Computed values

Formula; Symmetry; Case; Theory; Remark; Result
HgBeGeSe4; I-4; neutral Ge-on-Be antisite, 35-site supercell; HISS; -; calculated electronic gap between occupied and empty levels 1.159 eV
RbKMgH4; I4mm; (100) surface, 4.1 Å film; HSE; -; γ_surf 0.3 J/m^2
Ga7P3As3Sb; Imm2; Fe-on-Ga substitution (site 7 of 7), 1-in-14 replacement; GGA-PBEsol; doubtful: the moment doesn't fit the electron count, so bands are partly filled on this k-mesh; calculated electronic gap between occupied and empty levels 0.000 eV
Cr3Pd; Pm-3n; -; GGA-PBEsol; -; "near-Fermi-level density of states (DOS, window half-width ≈ 0.4 eV) 1.332 states/eV per atom; Hill-averaged shear modulus GH 71.17 GPa; VRH-averaged elastic modulus E 195.7 GPa; second-order elastic constant C11 437.9 GPa; second-order elastic constant C12 171.7 GPa; second-order elastic constant C44 45.52 GPa"
CaGa4O7; C2/c; Zn substituting for Ga (site 2 of 2), 1 in 8; r²SCAN; -; "total magnetization of the cell 1 μB; maximum site-projected spin moment 0.270 μB"
NdAsO4 (001) surface; I41/a; film 5.7 angstroms in thickness; N12-SX; -; E_vac − E_CBM 2.5 eV
AlCo2Ir; -; (110) slab, roughly 7 Å in thickness, outermost Al sites occupied by Ag; DFT-LDA; -; "near-Fermi-level density of states (DOS, window half-width ≈ 0.2 eV) 1.405 states/eV per atom; spin polarization near EF -22.88 %; maximum site-projected spin moment 1.051 μB"
Ba2AuO4; I4/mmm; (001) surface, 19.3 Å film; optPBE-vdW; doubtful; WF 3.4 eV
WTiB2 (010) surface; Pmc21; film 9.0 angstroms in thickness; HSE; -; near-Fermi-level density of states (DOS, window half-width ≈ 0.2 eV) 0.358 states/eV per atom
V4Ni2P3; Amm2; (010) surface, 15.7 Å film; r²SCAN; -; WF 4.1 eV
SnIn4Te5 (100) surface; I4/mmm; film 8.8 angstroms in thickness; optB88-vdW; -; WF 4.6 eV
Ba4Ga; I4/m; -; PET-MAD-S 1.6 (machine-learned potential); -; lowest optical phonon frequency at Γ (imaginary shown as negative) 42.17 cm^-1
Ti5Ge3; P63/mcm; Au-on-Ge substitution, 1-in-12 replacement; HSE; -; near-Fermi-level density of states (DOS, window half-width ≈ 0.4 eV) 0.441 states/eV per atom
Ag8Ca3Sr; C2; -; r²SCAN; -; "mean Ca–neighbor distance (16 nearest neighbors) 3.475 Å; mean Sr–neighbor distance (16 nearest neighbors) 3.498 Å"
ScPd5In2; I4/mmm; neutral In-on-Sc antisite, 32-atom cell; GGA-PBEsol; -; near-Fermi-level density of states (DOS, window half-width ≈ 0.4 eV) 0.333 states/eV per atom
InRu2Ta (110) surface; P4/mmm; film 9.0 angstroms in thickness; GGA-PBEsol; -; γ_surf 2.2 J/m^2
AlIr2Ca2; Immm; -; MS1; -; near-Fermi-level density of states (DOS, window half-width ≈ 0.4 eV) 0.474 states/eV per atom
Ag2Cu5Al5; P3m1; Au substituting for Ag (next to 9 Ag and 3 Cu), 1 in 8; HSE; -; energy of substitution -0.3 eV
Al4InAs3Sb2; Cm; neutral As-on-Al antisite (next to 2 As and 2 Sb), 30-site supercell; r²SCAN; -; "calculated widest band gap in the vicinity of the Fermi level 0.732 eV; calculated electronic gap between occupied and empty levels 0.732 eV"
rock-salt GaTe; Fm-3m; Sb substituting for Ga, 1 in 16; r²SCAN; -; near-Fermi-level density of states (DOS, window half-width ≈ 0.4 eV) 0.384 states/eV per atom
TiGeO4; C2/m; (110) surface, 7.0 Å film; MACE-MPA-0 (machine-learned potential); -; γ_surf 0.5 J/m^2
Ti6ZnSn; Pm-3; neutral Zn vacancy, 32-atom cell, from the pure elements; r²SCAN; -; defect formation enthalpy ΔHf 3.6 eV
Pt5CoW2; Amm2; -; MACE-MPA-0 (machine-learned potential); -; "Hill-averaged shear modulus GH 111.3 GPa; VRH-averaged elastic modulus E 295.9 GPa; highest zone-center phonon frequency of the computed cell 188.1 cm^-1; formation energy referenced to the P63/mmc phases of WCo3 and WPt3 -4.338 meV atom⁻¹; Poisson's ratio (Hill) 0.330; polycrystalline longitudinal sound velocity 4.738 km/s"
In2GaSb3; P3m1; neutral In-on-Sb antisite (site 4 of 6), 36-atom cell, from the pure elements; r2SCAN+rVV10; doubtful; defect formation enthalpy ΔHf 1.4 eV